With RPBE//PBE0-D3(BJ), we obtain for the gas-phase reaction Ir(MeCp)(cod) → IrH(cod) + cyclo[C(CH2)CHCHCHCH] (cod: 1,5-cyclooctadiene) (remark: not checked against measurements) a reaction enthalpy at 298 K of 263.0 kJ/mol. With CCSD(T)//PBE0-D3(BJ), we obtain for the gas-phase reaction SnCp2 + H2O → SnCp(OH) + CpH (remark: not checked against measurements) a reaction enthalpy at 298 K of 28.9 kJ/mol. With optB88-vdW//PBE0-D3(BJ), we obtain for the gas-phase reaction Pt(CH3)3Cp → Pt(CH3)2 + cyclo[CH(CH3)CHCHCHCH] (remark: not checked against measurements) a reaction enthalpy at 298 K of 119.7 kJ/mol. Calculations on the gas-phase reaction Si5H12 + NH3 → Si(SiH3)3(NH2) + SiH4 with ωB97M-V//PBE0-D3(BJ) (remark: not checked against measurements) yield a reaction enthalpy at 298 K of -16.5 kJ/mol, a Gibbs energy of reaction at 298 K and 1 bar of -20 kJ/mol, a Gibbs energy of reaction at 500 K and 1 bar of -24 kJ/mol and a Gibbs energy of reaction at 700 K and 1 bar of -30 kJ/mol. With ωB97M-V//ωB97X-D3(BJ), we obtain for the gas-phase reaction NH3 + Si(CH3)(OSiH3)3 → CH4 + Si(NH2)(OSiH3)3 (second reactant: a molecular model of a methyl; surface modeled: a low-k organosilicate) (remark: not checked against measurements) a reaction enthalpy at 298 K of -62.2 kJ/mol, a Gibbs energy of reaction at 100 °C and 1 bar of -65.1 kJ/mol, a Gibbs energy of reaction at 200 °C and 1 bar of -65.6 kJ/mol, a Gibbs energy of reaction at 300 °C and 1 bar of -66.1 kJ/mol and a Gibbs energy of reaction at 400 °C and 1 bar of -66.5 kJ/mol. Calculations on the gas-phase reaction AlH2(dmap) → AlH(dmap) + H (dmap: 1-dimethylamino-2-propoxide) with CCSD(T)//PBE0-D3(BJ) (remark: not checked against measurements) yield a reaction enthalpy at 298 K of 371.7 kJ/mol. With r²SCAN-D4//PBE0-D3(BJ), we obtain for the gas-phase reaction Li(OiPr) → LiH + Me2CO (remark: not checked against measurements) a reaction enthalpy at 298 K of 192.9 kJ/mol. Calculations on the gas-phase reaction Ru(dmbd)(CO)3 → Ru(CO)3 + dmbd (dmbd: 2,3-dimethylbutadiene) with optB88-vdW//PBE0-D3(BJ) (remark: not checked against measurements) yield a reaction enthalpy at 298 K of 257.5 kJ/mol. Calculations on the gas-phase reaction Al(C2H5)2(dmap) → Al(CH3NCH2CH(CH3)O)(C2H5)2 + CH3 (dmap: 1-dimethylamino-2-propoxide) with PBE0-D3(BJ) (remark: not checked against measurements) yield a reaction enthalpy at 298 K of 307.8 kJ/mol and a reaction entropy at 298 K and 1 bar of 195 J/(mol K). Calculations on the gas-phase reaction AlH2(NiPr2) → AlH3 + iPrN=CMe2 with ωB97M-V//PBE0-D3(BJ) (remark: not checked against measurements) yield a reaction enthalpy at 298 K of 160.6 kJ/mol, a Gibbs energy of reaction at 298 K and 1 bar of 110 kJ/mol, a Gibbs energy of reaction at 500 K and 1 bar of 75 kJ/mol and a Gibbs energy of reaction at 700 K and 1 bar of 42 kJ/mol. Calculations on the gas-phase reaction NbF5 + N2H4 → Nb(NH2NH)F4 + HF with r²SCAN-D4//ωB97X-D3(BJ) (remark: the same calculation in ωB97M-V missed its lab check on transition metals' reaction enthalpies) yield a reaction enthalpy at 298 K of 20.3 kJ/mol. With PBE0-D3(BJ)//ωB97X-D3(BJ), we obtain for the gas-phase reaction Al(CH3)3 + SiH3OH → Al(OSiH3)(CH3)2 + CH4 (second reactant: a molecular model of a lone silanol, in its smallest model; surface modeled: silica) (remark: not checked against measurements) a reaction enthalpy at 298 K of -165.5 kJ/mol. Calculations on the gas-phase abstraction Ru(dmpd)2 + CH3 → Ru(CH3C(CH2)CHC(CH2)CH2)(dmpd) + CH4 (dmpd: 2,4-dimethylpentadienyl) with PBE0-D3(BJ)//ωB97X-D3(BJ) (remark: the same calculation in ωB97M-V missed its lab check on transition metals' reaction enthalpies) yield a reaction enthalpy at 298 K of -34.5 kJ/mol. Calculations on the homogeneous gas-phase reaction of the Ti(N(CH3)2)4 precursor with Si2H6 (silylated product Ti(N(CH3)2)3(SiH3), byproduct SiH3N(CH3)2) with PW6B95-D3(BJ)//ωB97X-D3(BJ) (remark: not checked against measurements) yield a reaction enthalpy at 298 K of 27.6 kJ/mol. With PBE0-D3(BJ), we obtain for the gas-phase reaction Al(C2H5)2(CH3) → Al(C2H5)(CH3) + C2H5 (remark: not checked against measurements) a reaction enthalpy at 298 K of 303.2 kJ/mol and a reaction entropy at 298 K and 1 bar of 182 J/(mol K). Calculations on the gas-phase reaction ZnHI → Zn + HI with ωB97M-V//PBE0-D3(BJ) (remark: not checked against measurements) yield a reaction enthalpy at 298 K of 131.7 kJ/mol, a Gibbs energy of reaction at 298 K and 1 bar of 101 kJ/mol, a Gibbs energy of reaction at 500 K and 1 bar of 80 kJ/mol and a Gibbs energy of reaction at 700 K and 1 bar of 60 kJ/mol. With CCSD(T)//ωB97X-D3(BJ), we obtain for the ligand-exchange pathway from Al(CH3)2Cl + AlH(CH3)2 to AlH(CH3)Cl + Al(CH3)3 in the gas phase (remark: not checked against measurements) a reaction enthalpy at 298 K of 4.1 kJ/mol. With CCSD(T)//PBE0-D3(BJ), we obtain for the gas-phase reaction Zr(NiPr2)(OMe)3 → ZrH(OMe)3 + iPrN=CMe2 (remark: not checked against measurements) a reaction enthalpy at 298 K of 170.5 kJ/mol. With ωB97M-V//PBE0-D3(BJ), we obtain for the gas-phase reaction Mo(NtBu)2(OiPr)2 → Mo(NtBu)2(OH)(OiPr) + propene (remark: not checked against measurements) a reaction enthalpy at 298 K of 71.7 kJ/mol, a Gibbs energy of reaction at 298 K and 1 bar of 14 kJ/mol, a Gibbs energy of reaction at 500 K and 1 bar of -27 kJ/mol and a Gibbs energy of reaction at 700 K and 1 bar of -69 kJ/mol. Calculations on the gas-phase reaction Ti(nPr)(NMe2)3 → TiH(NMe2)3 + propene with PBE0-D3(BJ) (remark: not checked against measurements) yield a reaction enthalpy at 298 K of 121.3 kJ/mol and a reaction entropy at 298 K and 1 bar of 172 J/(mol K). With r²SCAN-D4//ωB97X-D3(BJ), we obtain for the gas-phase protolysis CuCl + (CH3)2NNH2 → Cu(CH3N(CH3)NH) + HCl (remark: the same calculation in ωB97M-V missed its lab check on transition metals' reaction enthalpies) a reaction enthalpy at 298 K of 80.6 kJ/mol. With RPBE//PBE0-D3(BJ), we obtain for the gas-phase reaction SiH3OCH(CH2N(CH3)2)(CH3) → SiH3OC(CH2)(CH3) + HN(CH3)2 (remark: not checked against measurements) a reaction enthalpy at 298 K of 10.1 kJ/mol. Calculations on the gas-phase reaction Zr(NMe2)4 + HF → ZrF(NMe2)3 + HNMe2 with PBE0-D3(BJ) (remark: not checked against measurements) yield a reaction enthalpy at 298 K of -116.3 kJ/mol and a reaction entropy at 298 K and 1 bar of 26 J/(mol K). With ωB97M(2)//PBE0-D3(BJ), we obtain for the gas-phase reaction Al(CH2CHCH2)(C2H5)2 → Al(CH2CHCH2)(C2H5) + C2H5 (remark: not checked against measurements) a reaction enthalpy at 298 K of 314.8 kJ/mol. With CCSD(T)//PBE0-D3(BJ), we obtain for the gas-phase reaction SiHMe(OEt)2 + HF → SiHMeF(OEt) + EtOH (remark: not checked against measurements) a reaction enthalpy at 298 K of -39.1 kJ/mol. With ωB97M-V//ωB97X-D3(BJ), we obtain for gas-phase protolytic ligand exchange between MoF6 and HN(CH3)2 forming Mo(N(CH3)2)F5 and HF (remark: this method missed its lab check on transition metals' reaction enthalpies) a reaction enthalpy at 298 K of -11.0 kJ/mol, a Gibbs energy of reaction at 100 °C and 1 bar of -13.2 kJ/mol, a Gibbs energy of reaction at 200 °C and 1 bar of -13.0 kJ/mol, a Gibbs energy of reaction at 300 °C and 1 bar of -12.7 kJ/mol and a Gibbs energy of reaction at 400 °C and 1 bar of -12.5 kJ/mol. With CCSD(T)//PBE0-D3(BJ), we obtain for the gas-phase reaction InH2(NiPr2) → InH2(NHiPr) + propene (remark: not checked against measurements) a reaction enthalpy at 298 K of 65.1 kJ/mol. Calculations on the gas-phase silylation reaction SiH2I2 + SiH4 → SiH3SiH2I + HI with CCSD(T)//ωB97X-D3(BJ) (remark: not checked against measurements) yield a reaction enthalpy at 298 K of 74.0 kJ/mol. Calculations on the gas-phase reaction ReO3Me + H2O → ReO3(OH) + CH4 with CCSD(T)//PBE0-D3(BJ) (remark: not checked against measurements) yield a reaction enthalpy at 298 K of -47.1 kJ/mol. Calculations on the gas-phase reaction Ir(MeCp)(chd) + NH3 → Ir(NH2)(chd) + MeCpH (chd: 1,3-cyclohexadiene) with r²SCAN-D4//PBE0-D3(BJ) (remark: not checked against measurements) yield a reaction enthalpy at 298 K of 174.2 kJ/mol. With PBE0-D3(BJ), we obtain for the gas-phase reaction Hf(NEtMe)4 + H2O → Hf(NEtMe)3(OH) + HNEtMe (remark: not checked against measurements) a reaction enthalpy at 298 K of -61.1 kJ/mol and a reaction entropy at 298 K and 1 bar of 40 J/(mol K). With ωB97M-V//PBE0-D3(BJ), we obtain for the gas-phase reaction AlF → Al + F (remark: not checked against measurements) a reaction enthalpy at 298 K of 680.3 kJ/mol.